Sc2HfInC in P4/mmm, No. 123 was studied in HISS+SOC, where its B0 equals 127 GPa. Within PBEsol, ordered Ba0.25Sr0.75HgIn in Pm, No. 6 is found to have a DOS near EF (about ±0.4 eV) of 0.493 states/eV per atom, a polycrystalline shear modulus in the Voigt-Reuss-Hill approximation of 22.91 GPa, an isotropic Young's modulus in the Voigt–Reuss–Hill (VRH) scheme of 57.98 GPa, a Poisson's ratio νH in the Hill approximation of 0.266, a longitudinal wave speed cL in a polycrystal of 2.984 km/s and an isotropic aggregate VS of 1.686 km/s. NaRuF6 in R-3, No. 148 ((0001)-plane biaxial strain: +1%) was studied in r²SCAN+SOC, where its calculated energy band gap equals 2.0 eV. Ba4SeS3I4 in C2 was studied in PET-OMat-S (machine-learned potential), where its formation energy equals -1.7 eV per atom.